Simulation summary

Compound; Space group; Case; Functional; Remark; Result
amorphous InGaZnO4 (cooled at 270 K/ps); -; "In atom (bonded to 6 O; 3.53 Å from the defect) (the lower in coupling of 2 such) at an O vacancy with one H 2.7 Å away (charge -1; as H on metal; the missing O was bonded to 1 In, 1 Ga and 1 Zn; the metals nearest to the vacant site are In at 1.3 Å, Ga at 1.6 Å, Zn at 2.7 Å, In at 3.1 Å and Ga at 3.4 Å)"; HSE06 on r2SCAN geometries; "such values missed their lab check, which had only other elements; a learned potential made the glass; metals trap two of the electrons, and in HSE06 such forms are almost never as stable as charge +1"; C_Q(¹¹⁵In) -238 MHz
one He atom on free-standing monolayer 1H-MoS2 with a vacancy of one Mo and three of its S neighbours (cut from the upper face); -; -; RPBE-D3(0) on r2SCAN+rVV10 geometries; "r2SCAN+rVV10 missed its lab check on the few such cases measured; the defect has reconstructed, with an atom moved to another site; partly strain, at r2SCAN+rVV10's lattice constant"; "ΔE (free gas → permeation TS) 2.01 eV; activation energy E_a for passing through the sheet, starting from the upper-side physisorption well 2.03 eV"
c-BN; -; carbon on the nitrogen site neighboring carbon on the nitrogen site, ground-state configuration in each charge state; DFT (r2SCAN); not checked against measurements; "lowest principal value of the elastic dipole tensor for q = +1, E_F = E_VBM (positive = expansive) -1.2 eV; elastic dipole P_mid (intermediate eigenvalue, positive for outward expansion of the crystal), charge +1, E_F = VBM 15.1 eV; P_max(q = +1, E_F = E_VBM), largest eigenvalue of the elastic dipole tensor (positive = expansion) 16.0 eV"
aqueous cleavage of the Si-N bond of Si(OPO(OH)2)(OH)2-NHSiH3 (a cluster model of nitride in phosphoric acid) by two HF; -; associative reaction path, 1 M etchant as a preformed complex, 3 added explicit waters; ωB97M-V/SMD//B3LYP-D4; this method missed its lab check; electronic energy ΔE of the product complex referenced to the free reactants -177.1 kJ mol⁻¹
interstitial molecular N2 in amorphous indium zinc oxide (In:Zn = 1:3); -; located by a void, where at net charge 0 it sits as N2 in molecular form, one N free of metal bonds and the other forming a 2.27 Å Zn–N bond, electron chemical potential at the CBM, referred to gaseous N2; HISS; "a learned potential made the glass; not checked against measurements; without dispersion; one site in one model"; E_f (q = 0) 1.23 eV
amorphous In-Ga oxide (In:Ga = 1:2); -; O atom (neighbours Ga at 1.85 Å (which has 5 O), Ga at 1.85 Å (4 O), Ga at 1.98 Å (5 O)), defect-free, quenched sample 2, 1 eV broadening, energy scale calibrated to ZnO's measured peak; r2SCAN with a full core hole; "not checked against measurements; a learned potential made the glass"; "O K-edge XAS peak cross-section (1st of 3 peaks) 1.23 Mb; σ_abs at O K-edge peak 2 of 3 1.03 Mb; O K-edge XANES peak cross-section (peak 3 of 3) 0.69 Mb"
antiferrodistortive SrTiO3; -; palladium on the titanium site, charge -2, spin 1, about Ci symmetry, nucleus: O with 1 Ti at 1.80 Å, 1 Pd at 2.12 Å and 4 Sr at 2.64 to 2.89 Å, 2.12 Å from the atom with the most spin, mean of 6 alike; r2SCAN on HSE06 geometries; "some of the distortion may be the host's own; in a test radical the isotropic part was over 25% off the all-electron value"; "¹⁷O hyperfine coupling (A_xx + A_yy + A_zz)/3 -44.0 MHz; anisotropic ¹⁷O hyperfine coupling constant b (A∥ = a + 2b) -6.91 MHz"
tellurobismuthite (Bi2Te3); -; beryllium on the bismuth site, at the chemical-potential limit giving the lowest formation energy, Δμ(Be) = -0.92 eV, Δμ(Bi) = -0.67 eV (elemental references); r2SCAN+rVV10 with HSE06 band edges + a hydrogenic model with r2SCAN's band mass; not checked against measurements; defect formation energy at the valence band maximum (q = 0) 1.27 eV
adsorbate-free (-111) face of monoclinic-phase HfO2; -; "band of the symmetric N-C stretch of CH3 bonded to N (the lower in wavenumber of 2 such; one mode per cell) at the reacting site after the step SiMe2(NMe2)2 → SiMe2(NMe2)* + NMe2*, supercell cross-section 1.3 nm²"; r2SCAN+rVV10; "not checked against measurements; the product may have lower forms"; infrared intensity I_⊥ (per cell, field perpendicular to the surface plane) 56 km/mol
solution-phase process Si(OH)3(N(CH3)(SiH3)) + HF → SiH3(NHCH3) + SiF(OH)3 (solvent: water); -; pure water as a continuum only, non-dissociated solutes at 1 mol/L; r2SCAN-D4/SMD//B3LYP-D4; "checked against only a few measurements; the continuum hydrates HF too weakly"; reaction free energy at 25 °C -84.4 kJ mol⁻¹
Rh(111) with no preadsorbed species; -; band of the C-O stretch of CO bonded to Ni (one mode per cell) at the reacting site after the step Ni(CO)4 → Ni(CO)3* + CO*, supercell cross-section 1.0 nm²; r2SCAN+rVV10; "such values missed their lab check in r2SCAN+rVV10; the product may have lower forms"; ω_harm 2151 cm^-1
Al_4 cluster on monolayer MoSe2; -; lowest-lying isomer found, unreacted with the support; DFT-PBEsol; the same calculation in r2SCAN+rVV10 missed its lab check; "island binding energy per atom with respect to well-separated adatoms (> 0 if bound) 0.71 eV; per-atom energy with the bulk metal as zero 1.55 eV; E_b = (E_slab + n E_atom − E_cluster/slab)/n 2.26 eV; E_frag (2 + 2 atoms, fragments adsorbed) 1.84 eV"
bare (110)-oriented tungsten surface; -; "C atom (in C2H6Al; bonded to 3 H and Al) of the adsorbed product of the step AlHMe2 → AlMe2* + H*, θ = 0.88 nm⁻²"; PBEsol ΔSCF on r2SCAN+rVV10 geometries; "not checked against measurements; the product may have lower forms"; core-level C 1s binding-energy shift (relative to C bonded to 3 H and Al in gaseous AlHMe2, after adding the adsorbate-free surface's work function) -1.54 eV
organosilica glass (SiCOH) with equimolar CH3 and Si (model composition Si22C22O33H66); -; reaction Si-CH3 + CH3OH → Si-OCH3 + CH4 of one molecule with one Si-CH3 bond, one bond chosen for product stability, 1.85 Å long, coordination 3 O + 1 C at the attacked Si and 3 H + 1 Si at the leaving C, angles to the bond at that C 111°, 111°, 112°; rev-vdW-DF2 on r2SCAN+rVV10 geometries; "barely checked against measurements; the glass is a bond-switching model; probably about 0.2 eV too low, to judge by coupled cluster on molecules"; "transition-state energy relative to the gas-phase molecule and pristine glass 1.66 eV; transition-state energy above the molecule's lowest state beside the bond 1.60 eV"
hexagonal TiB2 (titanium boride); P6/mmm; platinum interstitial; optB86b-vdW on r2SCAN geometries; "not checked against measurements; may not be converged with the cell's size; it pushes an atom of B off its site"; solution energy of Pt relative to bulk Pt 9.58 eV
Si(100)-2×1 fully covered by F-Si-Si-F dimers; -; recoil ejection of SiF from the surface, whole-group kick to SiF, θ = 50° from the outward normal, φ random over open azimuths, E_recoil = 7.925 eV, 3 Si-Si bonds to the surface, Si 1.51 Å below the top atom, A = 1.18 nm², T = 0 K, one run; r2SCAN molecular dynamics; may be off, as the trajectory didn't conserve energy well; "net potential-energy increase ΔE_p after 226.94 fs 6.12 eV; net potential-energy increase ΔE_p after 282.51 fs 6.13 eV"
Sb-doped InP (F-43m, 6.25% of P sites substituted, 1.2×10²¹ cm⁻³); -; periodic doping, neutral charge state, lattice vectors held at pristine r2SCAN+rVV10 values, SOC off; DFT (r2SCAN); not checked against measurements; "Ē(Sb p, VB) − E_VBM -0.90 eV; bottom of the Sb p level in the valence band (above the valence band edge) -1.14 eV; top of the antimony p level in the valence band, referenced to the valence band top -0.77 eV; occupation of the Sb p-like state in the valence band 100 %; share on Sb of the Sb p level in the valence band 30 %"
CHCHCCHC adsorbed on Al-terminated NiAl(100); -; -; RPBE//rev-vdW-DF2; the same calculation in rev-vdW-DF2 missed its lab check; energy of formation from CH4(g) and H2(g) 6.59 eV
beta-Ga2O3; C2/m; carbon on the oxygen site neighboring iron on the gallium site, charge +3, spin 2, on the Ga site with 6 O at a mean 2.00 Å and the O site with 3 Ga at a mean 1.87 Å, about Cs symmetry, nucleus: C with 3 O at 1.29 Å and 1 Fe at 2.49 Å, part of the defect, 2.49 Å from the atom with the most spin; hybrid DFT (HSE06); -; "¹³C Fermi contact term a -0.68 MHz; b(¹³C) (where A∥ = a + 2b) 0.95 MHz; local spin population from Voronoi analysis -0.001 electrons; s contribution to the site's PAW-sphere spin magnetisation -0.001 electrons; N_p↑ − N_p↓ in the atom's PAW sphere -0.006 electrons"
solid Ga2(C5H12N3)2(NMe2)4 (C5H12N3 has SMILES CN(C)C(=[N-])N(C)C); -; P-1 molecular crystal, 2 f.u. per primitive unit cell, hypothetical packing using the Al analogue as template, disorder reduced to one ordered configuration; rev-vdW-DF2; -; "average Ga–N bond length 1.936 Å; closest approach of hydrogen atoms in different molecules 2.14 Å; smallest intermolecular N–H separation 2.65 Å; smallest intermolecular C–H separation 2.84 Å"
wurtzite InN; -; boron on the indium site, q = +1, spin 1/2, with off-center relaxation of B, defects at 1×10²⁶ m⁻³, phonon-electron scattering omitted; PBEsol (partly with r2SCAN force constants) + T-matrix and Boltzmann transport; "the same calculation in r2SCAN missed its lab check on dopants that give free carriers; the defect's scattering is probably a little low; leaves out scattering by the defect's spin or reorientation; from a small supercell, whose images affect the defect strongly; the host's gap nearly or wholly closes in this functional; sensitive to a small gap between the defect's levels"; "κ_lat perpendicular to c at 300 K 38.9 W/(m K); κ_L ∥ c at 300 K 45.2 W/(m K)"
cubic ZrC (zirconium carbide); Fm-3m; indium on the carbon site, chemical-potential range limited by precipitation of the pure elements or by vacancies forming spontaneously, without other compounds as competing phases; DFT (r2SCAN); not checked against measurements; "solution energy of In under Zr-rich conditions, relative to bulk In 4.60 eV; solution energy of In under C-rich conditions, relative to bulk In 5.75 eV"
amorphous In-Ga-Zn oxide (In:Ga:Zn = 1:3:6); -; "O atom (of a hydroxyl; neighbours Ga at 2.00 Å (which has 5 O), Zn at 2.10 Å (4 O), Zn at 2.15 Å (3 O); H at 0.987 Å; 0.99 Å from the defect) at interstitial H (charge -1; as a hydroxyl; nearest metals Zn at 2.6 Å, Zn at 2.6 Å, Zn at 2.6 Å, Ga at 2.6 Å and Zn at 2.8 Å)"; DFT (r2SCAN); "such values missed their lab check; a learned potential made the glass; it may ionize in a larger cell; metals trap two of the electrons, and in HSE06 such forms are almost never as stable as charge +1; includes a lasting rearrangement of the glass"; "¹⁷O quadrupolar coupling constant C_Q -5.48 MHz; EFG asymmetry parameter η 0.73"
SiH3Cl adsorbed on Si-terminated tetragonal MoSi2(112) precovered with 16.9 F per nm²; -; 1.24 nm² cell; r2SCAN+rVV10//rev-vdW-DF2; "the same calculation in rev-vdW-DF2 missed its lab check on clean surfaces; the surface itself rearranges; the layer has a lower arrangement that the search missed; may include a further rebuilding of the surface"; "ΔE_ads (negative for stable adsorption) -0.36 eV; change in adsorbate binding energy from the clean surface (positive = weakened, negative = strengthened) -0.02 eV"